Simulation summary

formula  symmetry  case  method  remark  energy relative to bcc [meV atom⁻¹]
hcp Ba  P6₃/mmc, #194  started as Cmcm  HSEsol  doubtful: it includes the strain energy of another functional's geometry  9.03
orthorhombic Nb  Fddd, #70  -  RPA@r²SCAN  -  137.7
orthorhombic Rb  Fddd, #70  -  MS2  doubtful: it includes the strain energy of another functional's geometry  62.94